Computed values

Calculations on CaCu4Ag (Cmmm) with DFT (r2SCAN) yield a shear modulus μ of 39 GPa and a modulus of elasticity of 104 GPa.